First-principles data

* monoclinic Sr₂LaLuF₁₀ in C2: r2SCAN meta-GGA (remark: doubtful: the cell and its end members may not have kept one structure) ΔH_mix relative to SrLuF₅ (C2/c) and SrLaF₅ (C2/c) 8.982 meV atom⁻¹